Within r2SCAN, hexagonal Mg2Ru (P-62m, No. 189) is found to have a density of 4.93 g/cm³, a cohesive energy of 3.18 eV/atom and a states at Fermi level of 0.338 per eV per atom.

The (221) surface of CsCl-type HfRh was studied in r2SCAN, where its surface energy equals 1.8 J/m².

hexagonal Cu6Ga2Al (P-62m, No. 189) was studied in PBEsol, where its energy of formation equals -0.1 eV per atom.

Within HSE06, tetragonal BeZnSi2As4 (I-42m, No. 121) is found to have a computed least direct gap of 1.34 eV and a computed band gap with spin-orbit coupling of 1.06 eV.